Within r²SCAN+rVV10, C32H26Mn2N4O10 (P-1, triclinic) is found to have an electrons per atom (filled shells, N 2p) of 3.3, a band centre from the valence band top (filled shells, N 2p) of -5.59 eV, an electrons per atom (filled shells, H 1s) of 0.6, a band centre from the valence band top (filled shells, H 1s) of -7.03 eV, an electrons per atom (filled shells, Mn 3d) of 5.2 and a band centre from the valence band top (filled shells, Mn 3d) of -1.97 eV.
C30H30Dy2N2O16 (P-1, triclinic) was studied in r²SCAN+rVV10, where its electrons per atom (filled shells, C 2p) equals 2.6, its band centre from the valence band top (filled shells, C 2p) equals -4.50 eV, its electrons per atom (filled shells, O 2p) equals 4.7 and its band centre from the valence band top (filled shells, O 2p) equals -2.85 eV.
InGeTe3 (P-31m, trigonal) was studied in r²SCAN+rVV10, where its electrons per atom (filled shells, Te 5s) equals 1.8, its band centre from the valence band top (filled shells, Te 5s) equals -10.61 eV, its electrons per atom (filled shells, Te 5p) equals 4.2 and its band centre from the valence band top (filled shells, Te 5p) equals -2.15 eV.
Within r2SCAN meta-GGA, Sr2Pd4In3Ge (P-4m2, tetragonal) is found to have an electrons per atom (filled shells, Ge 4s) of 1.5, a band centre from the Fermi level (filled shells, Ge 4s) of -8.39 eV, an electrons per atom (filled shells, Ge 4p) of 3.0 and a band centre from the Fermi level (filled shells, Ge 4p) of -2.65 eV.
Within r2SCAN meta-GGA, Pd2AuGa (P4/mmm, tetragonal) is found to have an electrons per atom (filled shells, Ga 4p) of 2.0 and a band centre from the Fermi level (filled shells, Ga 4p) of -4.30 eV.
Within r²SCAN+rVV10, PbBi2Te2Se2 (R-3m, rhombohedral) is found to have an electrons per atom (filled shells, Te 5s) of 1.9, a band centre from the valence band top (filled shells, Te 5s) of -10.73 eV, an electrons per atom (filled shells, Te 5p) of 4.3, a band centre from the valence band top (filled shells, Te 5p) of -2.26 eV, an electrons per atom (filled shells, Se 4p) of 4.6 and a band centre from the valence band top (filled shells, Se 4p) of -2.51 eV.
Within r2SCAN meta-GGA, La12Ni6Au (Im-3, cubic) is found to have an electrons per atom (filled shells, Au 5d) of 9.6 and a band centre from the Fermi level (filled shells, Au 5d) of -4.29 eV.
RbNa2SbBr6 (R3, rhombohedral) was studied in r²SCAN+rVV10, where its electrons per atom (filled shells, Rb 4p) equals 6.0, its band centre from the valence band top (filled shells, Rb 4p) equals -9.58 eV, its electrons per atom (filled shells, Sb 5s) equals 2.0, its band centre from the valence band top (filled shells, Sb 5s) equals -7.32 eV, its electrons per atom (filled shells, Sb 5p) equals 2.1 and its electrons per atom (filled shells, Br 4p) equals 5.5.
Within r2SCAN meta-GGA, KH3As4O12 (P1, triclinic) is found to have an electrons per atom (filled shells, As 4p) of 1.2, a band centre from the valence band top (filled shells, As 4p) of -5.20 eV, an electrons per atom (filled shells, O 2p) of 4.9 and a band centre from the valence band top (filled shells, O 2p) of -2.47 eV.
TaSe4At (P-1, triclinic) was studied in r²SCAN+rVV10, where its electrons per atom (filled shells, Ta 5d) equals 3.8, its electrons per atom (filled shells, Se 4p) equals 4.1, its band centre from the Fermi level (filled shells, Se 4p) equals -2.98 eV, its electrons per atom (filled shells, At 6p) equals 5.2 and its band centre from the Fermi level (filled shells, At 6p) equals -1.11 eV.
Within r2SCAN meta-GGA, ZrGa2Al (P4/mmm) is found to have an electrons per atom (filled shells, Al 3p) of 1.9 and a band centre from the Fermi level (filled shells, Al 3p) of -4.43 eV.
Within r2SCAN meta-GGA, Cr2Rh3 (I4/mmm) is found to have an electrons per atom (filled shells, Cr 3d) of 4.9, a band centre from the Fermi level (filled shells, Cr 3d) of -1.97 eV, an electrons per atom (filled shells, Rh 4d) of 8.2 and a band centre from the Fermi level (filled shells, Rh 4d) of -2.82 eV.
Within r2SCAN meta-GGA, Sr2Rh3Cu (R-3m, rhombohedral) is found to have an electrons per atom (filled shells, Rh 4d) of 8.6, a band centre from the Fermi level (filled shells, Rh 4d) of -2.07 eV, an electrons per atom (filled shells, Cu 3d) of 9.8 and a band centre from the Fermi level (filled shells, Cu 3d) of -2.86 eV.
Within r²SCAN+rVV10, cubic K3Sb is found to have an electrons per atom (filled shells, K 3p) of 6.0, a band centre from the valence band top (filled shells, K 3p) of -14.78 eV, an electrons per atom (filled shells, Sb 5s) of 1.8, a band centre from the valence band top (filled shells, Sb 5s) of -7.20 eV, an electrons per atom (filled shells, Sb 5p) of 4.8 and a band centre from the valence band top (filled shells, Sb 5p) of -0.33 eV.
Within r²SCAN+rVV10, K4Y3NpS8 (R-3m, rhombohedral) is found to have an electrons per atom (filled shells, S 3p) of 4.9 and a band centre from the valence band top (filled shells, S 3p) of -3.10 eV.
Within r2SCAN meta-GGA, YNiGe (Imm2, orthorhombic) is found to have an electrons per atom (filled shells, Y 4d) of 2.2, a band centre from the Fermi level (filled shells, Y 4d) of -2.62 eV, an electrons per atom (filled shells, Ni 3d) of 8.9, a band centre from the Fermi level (filled shells, Ni 3d) of -1.81 eV, an electrons per atom (filled shells, Ge 4s) of 1.4 and a band centre from the Fermi level (filled shells, Ge 4s) of -8.99 eV.
Within r2SCAN meta-GGA, ScNiPt4Ga2 (P4/mmm) is found to have an electrons per atom (filled shells, Sc 3d) of 1.9, a band centre from the Fermi level (filled shells, Sc 3d) of -3.85 eV, an electrons per atom (filled shells, Ni 3d) of 8.9, a band centre from the Fermi level (filled shells, Ni 3d) of -1.65 eV, an electrons per atom (filled shells, Pt 5d) of 9.0 and a band centre from the Fermi level (filled shells, Pt 5d) of -4.21 eV.
Within r2SCAN meta-GGA, AgVS2 (P63/mmc, hexagonal) is found to have an electrons per atom (filled shells, Ag 4d) of 9.8, a band centre from the Fermi level (filled shells, Ag 4d) of -4.77 eV, an electrons per atom (filled shells, V 3d) of 3.9, a band centre from the Fermi level (filled shells, V 3d) of -2.40 eV, an electrons per atom (filled shells, S 3p) of 4.6 and a band centre from the Fermi level (filled shells, S 3p) of -4.19 eV.
Within r2SCAN meta-GGA, Hf2AlGe3 (Amm2, orthorhombic) is found to have an electrons per atom (filled shells, Ge 4p) of 2.8 and a band centre from the Fermi level (filled shells, Ge 4p) of -3.54 eV.
Sn2Se2S (Cmc21, orthorhombic) was studied in r²SCAN+rVV10, where its electrons per atom (filled shells, Sn 5s) equals 1.7, its band centre from the Fermi level (filled shells, Sn 5s) equals -6.28 eV, its electrons per atom (filled shells, Sn 5p) equals 1.9, its electrons per atom (filled shells, Se 4p) equals 4.3, its band centre from the Fermi level (filled shells, Se 4p) equals -3.26 eV and its electrons per atom (filled shells, S 3p) equals 4.5.
Within r²SCAN+rVV10, BaNi2 (P21/m) is found to have an electrons per atom (filled shells, Ba 5p) of 6.0, a band centre from the Fermi level (filled shells, Ba 5p) of -14.15 eV, an electrons per atom (filled shells, Ni 3d) of 8.9 and a band centre from the Fermi level (filled shells, Ni 3d) of -1.87 eV.
C15H11NO4 (P-1, triclinic) was studied in r²SCAN+rVV10, where its electrons per atom (filled shells, N 2p) equals 3.5 and its band centre from the valence band top (filled shells, N 2p) equals -6.82 eV.
Within r²SCAN+rVV10, NbRuTe2 (P21/c, monoclinic) is found to have an electrons per atom (filled shells, Te 5p) of 4.1 and a band centre from the Fermi level (filled shells, Te 5p) of -3.54 eV.
Zr5CuBi3 (P63/mcm, hexagonal) was studied in r2SCAN meta-GGA, where its electrons per atom (filled shells, Zr 4d) equals 3.3, its band centre from the Fermi level (filled shells, Zr 4d) equals -1.92 eV, its electrons per atom (filled shells, Cu 3d) equals 9.6, its band centre from the Fermi level (filled shells, Cu 3d) equals -3.37 eV, its electrons per atom (filled shells, Bi 6s) equals 1.6 and its band centre from the Fermi level (filled shells, Bi 6s) equals -11.85 eV.